| Formula | Space group | Case | Functional | Remark | Theoretical HOMO-LUMO gap [eV] |
|---|---|---|---|---|---|
| MoSSe | P63mc | neutral Mo vacancy, 24-atom cell | PBE+D3(BJ) | doubtful: the moment doesn't fit the electron count, so bands are partly filled on this k-mesh | 0.000 |
| ordered Ge2.5Si0.5N4 | I-4, #82 | neutral N interstitial (N_i), supercell of 28 atoms | AM05 | - | 0.122 |
| ordered Sn0.8Ge0.2Se0.2Te0.8 | Cm, #8 | neutral Se on the Sn site (Se_Sn) (site 4 of 4), supercell of 30 atoms | hybrid DFT (HSE06) | doubtful: the step to a band edge, which was taken from another method's bands, may not hold here | 0.000 |
| half-Heusler HfPdSn | F-43m | neutral Pd vacancy, 24-atom cell | DFT (r2SCAN) | - | 0.086 |